BaCuCrSe3 (P21/m) | r2SCAN | ⟨ω_ph⟩: 139 cm^-1 | Debye characteristic temperature from the first moment of the phonon spectrum: 267 K | largest phonon DOS gap: 0 cm^-1 | ZPE: 25.9 meV/atom | heat capacity per unit mass at constant volume and 298 K: 0.293 J/g·K
barium trisulfide (BaS3) (Aea2) | r²SCAN+rVV10 | barium phonon band centre: 83 cm^-1 | sulfur phonon band centre: 220 cm^-1